[HSE06+D3] GaAlSeS in P3m1, sheet, 2 layers: computed bandgap energy = 2.30 eV
[hybrid DFT (HSE06)] Au5 Ba1(10-10) in P6/mmm, film 12.0 angstroms in thickness: computed bandgap energy = 0.00 eV; vs experimental value: bulk Au5 Ba1 (P6/mmm): band gap = 0 eV (a metal, no gap)
[DFT-PBEsol] Ni1 Ru1 Si1(1 0 0) in Pnma, film 8.2 angstroms in thickness: computed bandgap energy = 0.00 eV
[DFT-PBEsol] Co4 Ga5 Rh1(1 1 0) in P4/mmm, film 8.2 angstroms in thickness: computed bandgap energy = 0.00 eV